In_Zn-doped cubic ZnS (F-43m) at 3.12% Zn-site occupancy (8.0×10^20 cm^-3), periodic charge-neutral doping, pristine r2SCAN lattice constants, SOC not included
functional: LAK on r2SCAN geometries
remark: not checked against measurements
total moment μ_tot per dopant: 1 μB
spin magnetic moment at the In site: 0.30 μB
magnetic moment on the ligands of In: 0.40 μB

single ruthenium adatom at a close-packed step of Au(100)
functional: transition-state theory on r2SCAN+rVV10
remark: this method missed its lab check on barriers; the adatom is metastable, as it's lower once it enters or rearranges the surface
on-terrace surface-diffusion hopping rate per path at 25 °C: 2.2e-05 s⁻¹
on-terrace surface-diffusion hopping rate per path at 100 °C: 0.064 s⁻¹
on-terrace surface-diffusion hopping rate per path at 250 °C: 580 s⁻¹
on-terrace surface-diffusion hopping rate per path at 400 °C: 90000 s⁻¹

gaseous Co(CO)(NO)(thf)⁺, doublet, cation of: carbonyl(nitrosyl)(tetrahydrofuran)cobalt
functional: ωB97X-D3(BJ)
Hirshfeld α−β population summed over the NO ligand: -0.94
Hirshfeld spin population on the tetrahydrofuran ligand: 0.05

amorphous In-Ga-Zn oxide (In:Ga:Zn = 3:2:1), O atom (neighbours Ga at 1.85 Å (which has 4 O), Zn at 1.94 Å (4 O), In at 2.24 Å (5 O); 2.51 Å from the defect) at an O vacancy with one H 2.8 Å away (charge -1; as H on metal; the missing O was bonded to 4 In; the metals nearest to the vacant site are In at 1.7 Å, In at 2.0 Å, In at 2.2 Å, In at 2.4 Å and Ga at 3.4 Å)
functional: LAK ΔSCF on r2SCAN geometries
remark: not checked against measurements; a learned potential made the glass; it may ionize in a larger cell; metals trap two of the electrons, and in HSE06 such forms are almost never as stable as charge +1; without the cell's charged background, about 0.2 eV higher per unit of positive charge
O 1s chemical shift in binding energy, referenced to the average of all O sites in the defect-free film: -0.46 eV

vitreous Sc2O3, one Ne atom, at one cell's bottleneck, in a ring of 4 Sc and 4 O atoms, centred 1.54 Å from the nearest atom of the undisturbed glass, closest contact Ne to Sc 2.23 Å
functional: r2SCAN on r2SCAN+rVV10 geometries
remark: not checked against measurements; a learned potential made the glass; bonds of the glass change
energy barrier for permeation from the gas phase to the highest saddle point on the most favourable path through the glass: 2.54 eV
overall diffusion barrier along the optimal minimum-energy path (MEP) through the glass, referenced to the lowest-energy site: 2.05 eV

hydroxylated wz-ZnO(0001) with 5.6 bridging OH per nm², reaction OH* + H2O2 → OOH* + H2O (surface group's replacement), surface supercell of 1.08 nm²
functional: ωB97M-V//r2SCAN+rVV10
remark: not checked against measurements; the polar slab has an unscreened field
precursor-state adsorption energy before reaction (negative = bound): -1.35 eV

bare GaN(10-10), surface Ga atom (bonded to 3 N, and to I of the adsorbate; 0.1 Å below the adsorbate-free surface's top heavy atom) beside reacted SiH2I2 (split into H2ISi (on Ga and N) and I (on Ga)), coverage 1.01 per nm²
functional: r2SCAN ΔSCF on r2SCAN+rVV10 geometries
remark: its lab check passed, but had no case like this; its calibration, in a metal, may not carry over; other products may be lower
binding energy Eb of the gallium 2p3/2 level with respect to the vacuum level of the surface without adsorbates (calibrated to one measured line): 1121.84 eV

Ti2AlN in P6_3/mmc, vacancy-mediated migration of Sb, replacing aluminum, with an aluminum-site vacancy as its partner
functional: RPBE on r2SCAN geometries
remark: the same calculation in r2SCAN missed its lab check; diffusion in real samples may be far faster
activation energy of diffusion with equilibrium vacancies, referenced to bulk Al: 3.30 eV

amorphous phase of In-Ga-Zn-O with 1:4:1 cation stoichiometry, Ga atom (bonded to 4 O at 1.84 to 1.87 Å), quenched, defect-free, sample ID 3
functional: LAK on r2SCAN geometries
remark: such values missed their lab check; a learned potential made the glass
C_Q (e²qQ/h) of ⁷¹Ga: -19.7 MHz

gaseous Mo(Me-amd)2, name: bis(N,N'-dimethylacetamidinato)molybdenum
functional: G0W0@ωB97X-D3(BJ)//ωB97X-D3(BJ)
remark: not checked against measurements
ionization energy of occupied level 13, counted from the highest, degenerate levels grouped: 11.2 eV
ionization energy of occupied level 14, counted from the highest, degenerate levels grouped: 11.5 eV
ionization energy of occupied level 15, counted from the highest, degenerate levels grouped: 11.6 eV
ionization energy of occupied level 16, counted from the highest, degenerate levels grouped: 13.2 eV
ionization energy of occupied level 17, counted from the highest, degenerate levels grouped: 13.7 eV
ionization energy of occupied level 18, counted from the highest, degenerate levels grouped: 14.1 eV

Si at the Σ5 (310)[001] symmetric tilt grain boundary in bcc W, interstitial dopant, areal concentration 1.26×10¹⁸ m⁻²
functional: PBEsol + SOC + Landauer transport
remark: the same calculation in r2SCAN missed its lab check on pure metals' clean boundaries; may not be converged
ΔγGB (specific resistance change from the clean GB): 0.010 fΩ m²
AR: 1.25 fΩ m²
mean electron reflectance: 50.2 %
Landauer conductance per unit area: 0.4018 ×10¹⁵ S/m²

zinc-blende CdTe in F-43m, Sb on Cd's site, net spin 1 μB at charge +2 and 0 μB at charge +1
functional: HISS + one-dimensional multiphonon theory with HSE06 coupling
remark: other routes probably dominate; such values missed their lab check badly, and real capture can be far faster
σp (direct multiphonon, 300 K, q = +1): 2.3e-19 cm²

NbP in I41md, free-standing 0.67 nm thick (100) film, 4 atomic layers, with 2.6 Cl atoms/nm² adsorbed in an ordered layer on the top face, 300 K, current along [001]
functional: PBEsol on rescaled r2SCAN geometries
remark: not checked against measurements
ballistic conductance per unit width at E − EF = -0.2 eV: 1.01 G₀/nm
ballistic conductance per unit width at E − EF = -0.1 eV: 1.71 G₀/nm
ballistic conductance per unit width at E − EF = +0.1 eV: 1.94 G₀/nm
ballistic conductance per unit width at E − EF = +0.2 eV: 1.83 G₀/nm

otherwise bare InAs(110), reaction Al(CH3)2* → AlCH3* + CH3(g) (desorption of a radical) at a surface As atom, surface supercell of 1.57 nm²
functional: r2SCAN+rVV10
Al-C bond length before breaking: 1.95 Å

hexagonal La2O3 in P-3m1, Zr-Ge pair (Zr_La–Ge_La), charge +2, atom: Ge with 4 O at 1.76 to 1.81 Å, part of the defect
functional: r2SCAN
ground-state Bader charge of Ge: 2.38 e

RhAl in Pm-3m, vacancy-mediated migration of Cr, replacing aluminum, with an aluminum-site vacancy as its partner
functional: RPBE on r2SCAN geometries
remark: the same calculation in r2SCAN missed its lab check
activation energy of diffusion at a fixed vacancy concentration: 2.73 eV